Simulation summary

NbMo2Pt2Si6 (niobium molybdenum platinum silicide) (No. 8) | LDA (VWN) | density of states N(E) averaged over approximately E_F ± 0.4 eV 0.511 states/eV per atom
SnSi6C (No. 8) | r2SCAN | lattice constant a 12.30 Å | unit-cell edge length b 3.710 Å | length of lattice vector c 6.594 Å | theoretical density 3.350 g/cc | ⟨d_NN⟩ 2.168 Å | conventional unit cell angle β 99.66 °
Pd2Si (palladium silicide) (No. 157), tin on the palladium site (4-fold site), 1 of 18 replaced | HSE06 | density of states N(E) averaged over approximately E_F ± 0.4 eV 0.190 states/eV per atom
SnZrS2Se2 (No. 12), indium on the tin site, 1 of 6 replaced | rVV10 | substitution energy 0.20 eV
intermetallic Ta2Nb(100) surface (No. 139), 6.6 Å thick film | MACE-MPA-0 (machine-learned potential) | E_surf 2.44 J m⁻²
rocksalt CdS, selenium on the cadmium site, 1 of 27 replaced | HSE06 (remark: doubtful: it includes the strain energy of another functional's geometry) | substitution energy 2.53 eV
HgZnO2 (mercury zinc oxide) (No. 166), (10-10) surface plane, 5.5 Å thick film | r2SCAN | ⟨d_NN⟩ 1.933 Å | film thickness measured between the outermost atomic centers 6.112 Å | shortest interatomic distance 1.836 Å
Si7C (I-42m), neutral Si vacancy (site 2 of 3), 32-atom cell, Si-rich | SCAN (remark: doubtful: it includes the strain energy of another functional's geometry) | ΔE_f 3.64 eV
Sc4GeO8(100) surface (No. 12), 15.1 Å thick film | vdW-DF3-opt2 | electron affinity (EA) 5.01 eV
intermetallic RhPd4Pt4 (No. 8) | r2SCAN+SOC | average volume per atom 14.9 Å^3/atom
intermetallic TiNi5Cu2(100) surface (No. 139), 5.4 Å thick film | EAM (force field) | E_surf 1.72 J m⁻²
W2NbS3Te3 (No. 8) | vdW-DF | computed bandgap 0.00 eV
Sn2Pt3SeS9 (No. 8), two-dimensional crystal, layer number N = 1 | HSE06+D3(BJ) (remark: doubtful) | electron affinity (EA) 4.57 eV
intermetallic Hf3Rh2Co (No. 123), iridium on the rhodium site, 25% Ir doping | PBEsol (remark: doubtful: the cells may be in different spin or electronic states, so their differences needn't come from the stated change) | lattice constant a 3.195 Å | length of lattice vector c 9.617 Å | ⟨d_NN⟩ (dopant site, 14-fold coordination) 2.971 Å | change in average atomic volume 0.673 %
melilite-type CuSr2Si2O7 | r2SCAN+D3(BJ) (remark: doubtful) | computed max. energy gap near E_F 2.290 eV
CdP2 (cadmium phosphide) (No. 33), copper on the phosphorus site (site 1 of 2), 1 of 16 replaced | r2SCAN | computed max. energy gap near E_F 1.021 eV | computed gap between the highest occupied and lowest unoccupied levels 1.021 eV; vs experimental value: undoped CdP2 (phase not stated): band gap 2.02 eV